Simulation summary

Q: What does r2SCAN give for Y2Be2SiO7 (space group P-421m) (at 600 K)?
A: The frequency at which the normalised accumulated lattice thermal conductivity for 100 nm crystallites reaches 50% is 91 cm⁻¹ and the frequency at which the normalised accumulated lattice thermal conductivity for 100 nm crystallites reaches 90% is 427 cm⁻¹.

Task: estimate the r2SCAN result for orthorhombic CsH2AsO4 (space group #43) (T = 300 K).
Answer: frequency at which the normalised accumulated lattice thermal conductivity for 100 nm crystallites reaches 50% 34 cm⁻¹ and frequency at which the normalised accumulated lattice thermal conductivity for 100 nm crystallites reaches 90% 323 cm⁻¹

Task: estimate the r2SCAN result for monoclinic GeNb2O6 (space group #9) (T = 600 K).
Answer: phonon thermal conductivity along the a axis 2.2 W/(m K), κL along b 2.5 W/(m K) and LTC along the c-axis 3.0 W/(m K)

Task: estimate the r2SCAN + SOC result for holes in Ca3(BO3)2 (space group R-3c).
Answer: Seebeck coefficient S at T = 900 K and doping concentration 1e+18 cm⁻³ 780 μV/K, Seebeck coefficient S at T = 900 K and doping concentration 1e+19 cm⁻³ 581 μV/K, Seebeck coefficient S at T = 900 K and doping concentration 1e+20 cm⁻³ 383 μV/K and Seebeck coefficient S at T = 900 K and doping concentration 1e+21 cm⁻³ 188 μV/K

Q: What does PBEsol give for tetragonal GdNi2B2C (space group #139)?
A: The ħω_p (majority spin) is 3.3 eV, the density of states at the Fermi energy in the majority spin channel is 0.22 per eV per atom, the λ (majority spin) is 0.44, the majority-spin transport electron-phonon coupling constant is 0.48, the Drude plasma energy ħω_p in the minority-spin channel is 3.1 eV and the N(EF) for minority spin is 0.33 per eV per atom.

Task: estimate the r2SCAN result for Gd7YO12 (space group I212121) (at 300 K).
Answer: median free path of the heat carriers 150 nm, median phonon group velocity (heat-carrying modes) 2.7 km s⁻¹ and median heat-carrier lifetime 48 ps

Q: What does r2SCAN+rVV10 give for MoTeSe (space group R3m)?
A: The average vibrational frequency of the molybdenum atoms is 215 cm⁻¹, the average vibrational frequency of the tellurium atoms is 141 cm⁻¹ and the average vibrational frequency of the selenium atoms is 182 cm⁻¹.

Task: estimate the r2SCAN result for rhombohedral Ba2La2ZnW2O12 (space group #148) (T = 300 K).
Answer: third-order force as a percentage of the second-order force for classical thermal displacements 15, percent of heat-carrying phonon scattering due to four-phonon processes 7 and percentage contribution of tunneling to thermal conductivity 21